Simulation summary

At the r2SCAN+rVV10 level, LiSrIBr2 (space group P2_1/m) shows an energy above the convex hull of 72 meV/atom, an atomization energy per atom of 3.55 eV/atom, a crystal density of 3.55 g/cm³ and a formation enthalpy with spin-orbit coupling of -1.942 eV/atom.